Within SevenNet-0+D3(BJ) (machine-learned potential), the neutral Nb$_{\mathrm{i}}$ defect in NbTaAgLiO$_{6}$ [C2, no. 5] (30-atom cell, chemical potentials of the pure elements) is found to have a formation energy of 0.7 eV.
The neutral F$_{\mathrm{i}}$ defect in Zr$_{3}$Se$_{4}$Te$_{2}$ [P3m1, no. 156] (36-atom cell, chemical potentials of the pure elements) was studied in PET-MAD-S 1.6 (machine-learned potential) (remark: doubtful: it includes the strain energy of another functional's geometry), where its formation energy equals -2.4 eV.
Within PET-OMAD-S+D3(BJ) (machine-learned potential), the neutral H$_{\mathrm{i}}$ defect in β-silicon carbide (supercell of 54 atoms, under carbon-rich conditions) is found to have a formation energy of 1.5 eV.
Within PBE, the neutral V$_{\mathrm{Ca}}$ defect in Sn$_{3}$In$_{3}$ZrCa [P4mm, no. 99] (32-atom cell, chemical potentials of the pure elements) is found to have a formation energy of 1.5 eV.
A neutral Ge vacancy in Hf3Ge2 [P4/mbm] (30-atom cell, Hf-rich) was studied in r²SCAN, where its formation energy equals 1.5 eV.
A neutral Sn vacancy (site 1 of 2) in SnC [P63mc] (under +0.8% of biaxial strain in the (0001) plane, 32-atom cell, Sn-rich) was studied in MACE-MPA-0 (machine-learned potential), where its formation energy equals 4.3 eV.
The neutral H$_{\mathrm{i}}$ defect in Al$_{2}$Ni [P$\bar{3}$m1, no. 164] (supercell of 27 atoms, under nickel-rich conditions) was studied in PET-OMat-S (machine-learned potential), where its formation energy equals 0.4 eV.
Within PBE, a neutral Ni-on-Sn antisite (10-fold site) in Zr2PtNiSn2 [R3m] (24-atom cell, from the pure elements) (remark: doubtful: it includes the strain energy of another functional's geometry) is found to have a formation energy of 3.2 eV.
The neutral V$_{\mathrm{S}}$ defect in Mo$_{2}$SSe$_{3}$ [P$\bar{3}$m1, no. 164] (36-atom cell, chemical potentials of the pure elements) was studied in LDA (remark: doubtful: it includes the strain energy of another functional's geometry), where its formation energy equals 3.7 eV.
The neutral V$_{\mathrm{Ge}}$ defect in a sheet of GST124 (GeSb$_{2}$Te$_{4}$) (28-atom cell, chemical potentials of the pure elements) was studied in r²SCAN, where its formation energy equals 1.2 eV.
Within AM05, a neutral Si vacancy (site 1 of 3) in SnSi3Ge4 [I212121] (32-atom cell, from the pure elements) (remark: doubtful: it includes the strain energy of another functional's geometry) is found to have a formation energy of 2.2 eV.
Within PBE, the neutral V$_{\mathrm{Si}}$ defect (site 2 of 2) in alpha-silicon nitride (supercell of 28 atoms, under nitrogen-rich conditions) (remark: doubtful: the cell, or its vacuum, may be too small for this result) is found to have a formation energy of 8.3 eV.
The neutral V$_{\mathrm{N}}$ defect (next to 6 Zr) in Zr$_{2}$TiN$_{3}$ [P$\bar{3}$m1, no. 164] (24-atom cell, chemical potentials of the pure elements) was studied in optB88-vdW (remark: doubtful: it includes the strain energy of another functional's geometry), where its formation energy equals 3.8 eV.
Within r²SCAN, the neutral Zr$_{\mathrm{Nb}}$ defect in NbZrF$_{6}$ [Fm$\bar{3}$m, no. 225] (32-atom cell, chemical potentials of the pure elements) is found to have a formation energy of -3.1 eV.
The neutral V$_{\mathrm{Mn}}$ defect in cubic manganese hexafluorozirconate [Fm$\bar{3}$m, no. 225] (32-atom cell, chemical potentials of the pure elements) was studied in optB88-vdW (remark: doubtful: it includes the strain energy of another functional's geometry), where its formation energy equals 5.8 eV.
Within PBE, the neutral B$_{\mathrm{i}}$ defect in delta3-molybdenum mononitride (supercell of 32 atoms, under molybdenum-rich conditions) is found to have a formation energy of 3.7 eV.